{"formula": "delta-AuSn", "sg": "P63/mmc", "case": "W substituting for Au, 1 in 16", "xc": "DFT (LDA)", "density of states within about 0.4 eV of the Fermi energy [states/eV per atom]": 0.444}
{"formula": "Pb1 Si3", "sg": "#115", "case": "indium on the lead site (In_Pb), 1 in 8", "xc": "LAK", "density of states within about 0.4 eV of the Fermi energy [states/eV per atom]": 0.178}
{"formula": "Ge3 Hf1 Pd3 Sc2", "sg": "#38", "case": "neutral vacant germanium site (Va_Ge) (next to 2 Hf, 3 Pd and 4 Sc), 36-atom cell", "xc": "DFT (PBEsol)", "density of states within about 0.4 eV of the Fermi energy [states/eV per atom]": 0.571}
{"formula": "Ge2 Ni3 Zr1", "sg": "#194", "case": "neutral vacant zirconium site (Va_Zr), 36-atom cell", "xc": "DFT (PBEsol)", "density of states within about 0.4 eV of the Fermi energy [states/eV per atom]": 0.620}
{"formula": "CaY2ZrAs4", "sg": "P2/m", "case": "Se substituting for As (next to 1 Ca, 3 Y and 2 Zr), 1 in 16", "xc": "DFT (r2SCAN)", "density of states within about 0.4 eV of the Fermi energy [states/eV per atom]": 0.146}
{"formula": "Al2 Ga2 S2 Se3", "sg": "#8", "xc": "AM05", "density of states within about 0.4 eV of the Fermi energy [states/eV per atom]": 0.212}
{"formula": "Al4 Gd1 Ge2 Pt1", "sg": "#12", "xc": "DFT (r2SCAN)", "density of states within about 0.4 eV of the Fermi energy [states/eV per atom]": 0.190, "spin polarization near the Fermi level [%]": 8.53, "maximum site-projected spin moment [μ_B]": 7.093}
{"formula": "Au1 Bi1 Ca1", "sg": "#36", "case": "germanium on the bismuth site (Ge_Bi), 1 in 8", "xc": "DFT (PBEsol)", "density of states within about 0.4 eV of the Fermi energy [states/eV per atom]": 0.145}
{"formula": "C2 Hf1 Ta3", "sg": "#164", "xc": "DFT (r2SCAN)", "density of states within about 0.4 eV of the Fermi energy [states/eV per atom]": 0.478}
{"formula": "Al2 C4 Hf5 Nb1", "sg": "#156", "case": "neutral native carbon interstitial (Cᵢ), 36-atom cell", "xc": "rSCAN", "density of states within about 0.4 eV of the Fermi energy [states/eV per atom]": 0.261}
{"formula": "Au", "case": "iridium substitutional (Ir_Au), 1 in 27", "xc": "DFT (r2SCAN)", "remark": "doubtful", "density of states within about 0.4 eV of the Fermi energy [states/eV per atom]": 0.276}
{"formula": "L12 MnPt3", "sg": "Pm-3m", "case": "Ta substituting for Mn, 1 in 8", "xc": "DFT (PBEsol)", "remark": "doubtful", "density of states within about 0.4 eV of the Fermi energy [states/eV per atom]": 0.722}
{"formula": "Hf2 Sc1 Si2", "sg": "#127", "xc": "r2SCAN+SOC", "density of states within about 0.4 eV of the Fermi energy [states/eV per atom]": 0.730}
{"formula": "Al1 As1 Ga1 N1", "sg": "#17", "case": "selenium on the arsenic site (Se_As), 1 in 8", "xc": "DFT (PBEsol)", "density of states within about 0.4 eV of the Fermi energy [states/eV per atom]": 0.085}
{"formula": "C2 Ga1 Nb3", "sg": "#194", "xc": "DFT (LDA)", "density of states within about 0.4 eV of the Fermi energy [states/eV per atom]": 0.318}
{"formula": "Ag2 Al5 Ni1", "sg": "#160", "case": "gold on the silver site (Au_Ag) (next to 6 Ag and 6 Al), 1 in 8", "xc": "hybrid DFT (HSE06)", "density of states within about 0.4 eV of the Fermi energy [states/eV per atom]": 0.305}
{"formula": "Cu1 Si1 Y1", "sg": "#129", "case": "lead on the silicon site (Pb_Si), 1 in 8", "xc": "MS1", "density of states within about 0.4 eV of the Fermi energy [states/eV per atom]": 0.340}
{"formula": "Ca3InNSb2", "sg": "Immm", "case": "neutral Sb-on-In antisite, 35-atom cell", "xc": "DFT (LDA)", "density of states within about 0.4 eV of the Fermi energy [states/eV per atom]": 0.163}
{"formula": "Pt1 S6 Sn1 Ta1", "case": "neutral vacant sulfur site (Va_S) (next to 1 Ta) in a sheet, 27-atom cell", "xc": "rev-vdW-DF2", "density of states within about 0.4 eV of the Fermi energy [states/eV per atom]": 0.316}
{"formula": "Ca1 Co3 O12 V4", "sg": "#204", "case": "chlorine on the oxygen site (Cl_O), 1 in 24", "xc": "hybrid DFT (HSE06)", "remark": "doubtful: the cell isn't fully relaxed", "density of states within about 0.4 eV of the Fermi energy [states/eV per atom]": 0.063, "spin polarization near the Fermi level [%]": 99.98, "total spin magnetic moment of the cell [μ_B]": 19, "maximum site-projected spin moment [μ_B]": 2.694}
{"formula": "Ag1 Ca1 Pd1", "sg": "#74", "xc": "LAK", "density of states within about 0.4 eV of the Fermi energy [states/eV per atom]": 0.332}
{"formula": "Ag1 Mo3", "sg": "#65", "case": "neutral silver antisite on the molybdenum site (Ag_Mo) (8-fold site), 36-atom cell", "xc": "hybrid DFT (HSE06)", "density of states within about 0.4 eV of the Fermi energy [states/eV per atom]": 0.532}
{"formula": "Al6 Cu1 Ti7", "sg": "#10", "case": "molybdenum on the titanium site (Mo_Ti) (site 2 of 4), 1 in 14", "xc": "mBEEF", "density of states within about 0.4 eV of the Fermi energy [states/eV per atom]": 0.803}
{"formula": "Sr2Zn3InAl4", "sg": "P-4m2", "case": "neutral Zn vacancy (4-fold site), 30-atom cell", "xc": "DFT (r2SCAN)", "density of states within about 0.4 eV of the Fermi energy [states/eV per atom]": 0.330}